Computed values

PBEsol predicts that a neutral P-site vacancy (4-fold site) in Y2Ni4CuP3 (P-4m2) (40-atom cell) has a density of states within about 0.4 eV of the Fermi energy of 0.592 states/eV per atom. r2SCAN gives Mg5Ga4Al4 (P-1) a density of states within about 0.4 eV of the Fermi energy of 0.349 states/eV per atom. TM gives a Hg atom occupying a Ga lattice site in HfCoNiGa (F-43m) (1 in 8) a density of states within about 0.4 eV of the Fermi energy of 0.501 states/eV per atom, a spin polarization near EF of -4.68 %, a net spin magnetization integrated over the cell of 13.88 μ_B and a maximum local spin moment of 1.266 μ_B. rMS-RPBEl gives CaBSi (P-6m2) a density of states within about 0.4 eV of the Fermi energy of 0.306 states/eV per atom.